Calculated properties

amorphous InGaZnO4 of low density (5.24 g/cm³), In atom (bonded to 5 O; 3.73 Å from the defect) at an O vacancy holding one H (charge +1; as H on metal; the missing O was bonded to 2 Ga and 1 Zn; nearest metals Ga at 1.8 Å, Ga at 2.1 Å, Zn at 2.7 Å, In at 3.6 Å and In at 3.9 Å) by DFT (r2SCAN) (remark: such values missed their lab check, which had only other elements; a learned potential made the glass) => quadrupole coupling C_Q of ¹¹⁵In 196 MHz, field-gradient asymmetry η 0.89